First-principles data

formula	symmetry	functional	remark	result
InB4PSbAs3	P1	DFT (PBEsol)	-	directionally averaged hole effective mass (harmonic mean) 0.242 m0; G_VRH 84.33 GPa; Young's modulus (Voigt–Reuss–Hill average) 201.8 GPa; highest zone-center phonon frequency of the computed cell 661.8 cm⁻¹; mixing energy relative to InB4PSb4 and InB4PAs4 in the I-4 structure 17.95 meV atom⁻¹; polycrystalline Poisson's ratio ν (Hill average) 0.196
Mg5OSe4	Immm	r2SCAN meta-GGA	-	directionally averaged hole effective mass (harmonic mean) 0.504 m0
Pb3Cd2S3Te2	R3m	DFT (PBEsol)	-	directionally averaged hole effective mass (harmonic mean) 0.479 m0
ordered In0.5Ga0.5YN2	R3m	MS0	-	directionally averaged hole effective mass (harmonic mean) 0.359 m0
LaYO4	Cm	BLYP	doubtful	directionally averaged hole effective mass (harmonic mean) 1.755 m0
ordered Rb0.8K0.2H	R-3m	DFT (PBEsol)	doubtful	directionally averaged hole effective mass (harmonic mean) 0.858 m0
TiMnSn2O8	Immm	r2SCAN meta-GGA	-	directionally averaged hole effective mass (harmonic mean) 1.600 m0; highest spin moment of any atom 2.674 Bohr magnetons
Cs2KInBr2Cl2	P2/m	DFT (PBEsol)	doubtful	directionally averaged hole effective mass (harmonic mean) 1.185 m0
KRbLaYTe3S	Pm	DFT (PBEsol)	-	directionally averaged hole effective mass (harmonic mean) 0.443 m0; G_VRH 16.82 GPa; Young's modulus (Voigt–Reuss–Hill average) 42.37 GPa; highest zone-center phonon frequency of the computed cell 208.0 cm⁻¹; mixing energy relative to KRbLaYTe4 and KRbLaYS4 in the P2/m structure 10.34 meV atom⁻¹; polycrystalline Poisson's ratio ν (Hill average) 0.260
GaSiIO6	P312	r2SCAN meta-GGA	-	directionally averaged hole effective mass (harmonic mean) 0.880 m0
CsLi2RhCl6	R-3	r2SCAN meta-GGA	doubtful	directionally averaged hole effective mass (harmonic mean) 3.744 m0
LaInF6	Fm-3m	WC	-	directionally averaged hole effective mass (harmonic mean) 1.403 m0; G_VRH 26.02 GPa; Young's modulus (Voigt–Reuss–Hill average) 69.92 GPa; elastic stiffness c11 188.2 GPa; elastic stiffness c12 17.60 GPa